r2SCAN gives magnesium at the iron position (site 2 of 4) in cubic Fe13Ge3 [Pm-3m, #221] (substituted fraction x = 1/26) a density of states within about 0.4 eV of the Fermi level of 0.709 states/eV per atom, a spin polarisation near the Fermi level of -49.44 %, a net spin moment of the cell of 63.44 μB and a largest spin moment on one atom of 2.876 μB. r²SCAN+SOC predicts that arsenic at the ruthenium position in cubic RuO2 [Pa-3, #205] (substituted fraction x = 1/8) has a density of states within about 0.4 eV of the Fermi level of 0.558 states/eV per atom. PBEsol gives a neutral iridium vacancy (site 2 of 2) in hexagonal MoIr6Rh [P-6m2, #187] (24 atoms/cell) a density of states within about 0.4 eV of the Fermi level of 0.959 states/eV per atom. N12 gives Ni substituting for Rh (14-fold site) in Y2Rh5As2 [P4/mmm] (1 in 20) a density of states within about 0.4 eV of the Fermi level of 0.547 states/eV per atom. r2SCAN predicts that neutral aluminum on the gold site (4-fold site) in rhombohedral Au4AlP10 [R3m, #160] (30 atoms/cell) has a density of states within about 0.4 eV of the Fermi level of 0.127 states/eV per atom. OFR2 predicts that cubic V6MoSi [Pm-3, #200] has a density of states within about 0.4 eV of the Fermi level of 0.930 states/eV per atom. AM05 predicts that iron at the platinum position in NiAs-type PtSn [P63/mmc, #194] (substituted fraction x = 1/16) has a density of states within about 0.4 eV of the Fermi level of 0.413 states/eV per atom, a spin polarisation near the Fermi level of -13.27 % and a largest spin moment on one atom of 2.111 μB. r2SCAN predicts that a neutral N-on-C antisite in Y4CNO2 [I4/mmm] (32-atom cell) has a density of states within about 0.4 eV of the Fermi level of 0.208 states/eV per atom. PBEsol predicts that indium at the silicon position in tetragonal Y2Pt4Ga3Si [P-4m2, #115] (substituted fraction x = 1/4) has a density of states within about 0.4 eV of the Fermi level of 0.471 states/eV per atom. r2SCAN predicts that silicon at the aluminum position (10-fold site) in tetragonal NiAl5 [I4/mcm, #140] (substituted fraction x = 1/40) has a density of states within about 0.4 eV of the Fermi level of 0.273 states/eV per atom. OFR2 gives trigonal Au3Ag7Ga [P3, #143] a density of states within about 0.4 eV of the Fermi level of 0.290 states/eV per atom. PBEsol gives monoclinic Ca3Ni7Zn2 [C2/m, #12] a density of states within about 0.4 eV of the Fermi level of 0.761 states/eV per atom. HSE06 gives neutral titanium on the germanium site in tetragonal TiVGe [I4/mmm, #139] (30 atoms/cell) a density of states within about 0.4 eV of the Fermi level of 0.463 states/eV per atom. HSE06 gives a neutral aluminum vacancy (site 2 of 3) in orthorhombic Ti2Cu3Al3 [Pmmm, #47] (32 atoms/cell) a density of states within about 0.4 eV of the Fermi level of 0.536 states/eV per atom. HISS gives a neutral indium vacancy (4-fold site) in rhombohedral MgSnIn4Se8 [R3m, #160] (28 atoms/cell) a density of states within about 0.4 eV of the Fermi level of 0.078 states/eV per atom. LDA gives Ta8Co [I4/mmm] a density of states within about 0.4 eV of the Fermi level of 0.994 states/eV per atom. LDA gives tellurium at the vanadium position in 1T-VS2 (with 25% tellurium) a density of states within about 0.4 eV of the Fermi level of 0.557 states/eV per atom, a spin polarisation near the Fermi level of 40.44 %, a net spin moment of the cell of 2.991 μB and a largest spin moment on one atom of 0.917 μB. LDA predicts that orthorhombic Sc5AsSe4 [Immm, #71] has a density of states within about 0.4 eV of the Fermi level of 0.580 states/eV per atom. HSE06 gives Au3Sn2Sb2 [C2/m] a density of states within about 0.4 eV of the Fermi level of 0.357 states/eV per atom. rMS-RPBEl gives hexagonal Ta3ZnC2 [P63/mmc, #194] a density of states within about 0.4 eV of the Fermi level of 0.382 states/eV per atom. r²SCAN+SOC predicts that Ga substituting for Si (next to 6 Co, 1 Mo and 6 Si) in MoCo3Si4 [R3] (1 in 16) has a density of states within about 0.4 eV of the Fermi level of 0.706 states/eV per atom. HISS predicts that a neutral germanium vacancy (site 4 of 10) in monoclinic Ge10SiC [Cm, #8] (36 atoms/cell) has a density of states within about 0.4 eV of the Fermi level of 0.168 states/eV per atom. r2SCAN gives monoclinic Ru3Cu8 [C2/m, #12] a density of states within about 0.4 eV of the Fermi level of 0.943 states/eV per atom. r²SCAN+D3(BJ) predicts that Pt2CuAl [P4/mmm] has a density of states within about 0.4 eV of the Fermi level of 0.202 states/eV per atom.